Crystal & Space group & System & Method & Relative change in the (110) interplanar spacing [%] \\
\hline
TiTe3 & P4/mmm & +1% biaxial strain in the (110) plane & GGA-PBEsol & -0.220 \\